r2SCAN+rVV10 run on CaSnN2(10-14) (space group R-3m) finished: γ_surf = 1.13 J m⁻²
r2SCAN run on YMgAlSiO6 (space group Ibca) finished: D_calc = 4.18 g/cm³, decomposition energy (negative if stable) = 32 meV per atom, atomisation energy per atom = 6.45 eV atom⁻¹
r2SCAN run on BaBiO3 (space group R-3) finished: formation energy from the elements = -1.87 eV atom⁻¹
r2SCAN run on Cs2Ba4Hf3Ta2O16 (space group I4/mmm) finished: magnetic moment = 0.00 μB per atom
r2SCAN+rVV10 run on Zn8B12O25 (space group Amm2) finished: average volume per atom = 9.0 Å³/atom
HSE06 with spin-orbit coupling where it matters, at 300 K run on calcite-type GaBO3 (space group R-3c) finished: density of states effective mass for electrons m_de with the HSE06 hybrid functional = 0.67 mₑ
r2SCAN run on Co2SiP (space group P21/m), (011) surface, slab: large finished: r²SCAN adsorption energy of H2O = -0.69 eV, r²SCAN adsorption energy of NH3 = -1.27 eV, r2SCAN adsorption energy difference (H2O minus NH3) = 0.58 eV
HSE06 run on SrCaGaPN4 (space group I-4) finished: computed min. direct gap = 5.13 eV, computed band gap including spin-orbit coupling = 4.85 eV, D_calc = 4.58 g/cm³, decomposition energy (negative if stable) = 68 meV per atom